Calculated properties

intermetallic ScAg₅ (P4/mmm, No. 123), zinc substituting for silver (next to 9 Ag and 1 Sc), substitution level 1/20 / optB88-vdW / electronic density of states near the Fermi level (within about 0.4 eV) 0.458 states/eV per atom
titanium molybdenum selenide (TiMoSe₄) (Cm, No. 8) / rVV10 / incompressibility 46 GPa
fct CoPt, tin substituting for platinum, substitution level 1/16 / PET-OMat-S (machine-learned potential) / substitution energy E_sub 0.26 eV
calcium titanium tungsten oxide (CaTi₂WO₈) (C2/m, No. 12), (010) facet, slab thickness = 9.6 Å / DFT (LDA) / electron affinity χ 5.53 eV